DFT results

Cu₅Zn (No. 189) | DFT-r2SCAN | C_abs/V of a small sphere in water (400–700 nm) 22 μm²/μm³ | C_abs/V of a small sphere in water (700–1350 nm) 2.4 μm²/μm³
Hf₂Mn₃Ga (No. 194) | DFT-r2SCAN | average QTAIM charge of Hf 1.13 e | average QTAIM charge of Mn -0.42 e | average QTAIM charge of Ga -1.00 e
YCu6Ge2 (P4/mmm) | DFT-r2SCAN | n(Ge 4p) per atom summed over filled states 3.3 | germanium 4p band centre (filled states only, Fermi level at zero) -3.77 eV
Cs2RhBr2F4 (I4/mmm) | r2SCAN+rVV10 | 300 K effective density of valence-band states NV 9.8e+19 per cm³ | spacing between the uppermost valence band and the next one of like spin 0.00 eV | energy separation between the spin-up and spin-down valence-band maxima 0.17 eV
AgCuPSe₄ (No. 82) | r2SCAN+rVV10 | unscreened Drude plasma frequency ħω_p 1.92 eV | smallest principal Drude plasma energy ħω_p 1.69 eV | solar absorptivity of the opaque material 75 % | fraction of daylight transmitted by a 10-nm-thick film 65 % | average interband ε₂ between 800 and 2500 nm 4.0
Y3Ir3Zn (Cmcm) | DFT-r2SCAN | hyperbolic bandwidth 0.00 eV | average interband ε₂ between 800 and 2500 nm 33
C₁₅H₁₅BrN₄ (No. 11) | DFT-HSE06 | calculated bandgap 3.83 eV
Sr₃In₂Sn₃ (No. 63) | DFT-HSE06 | calculated E_gap with SO coupling 0.00 eV